crystal, space group, case, method, result
LaYBC2, I4mm, "(100) surface, 11.2 Å film", DFT (r2SCAN), average nearest-neighbor distance 1.851 Å; vertical distance between the film's topmost and bottommost nuclei 9.585 Å; min. internuclear distance 1.451 Å
tetragonal AuMg2Sn, P4/mmm, -, PET-OMat-S (machine-learned potential), ΔH_f -0.38 eV/atom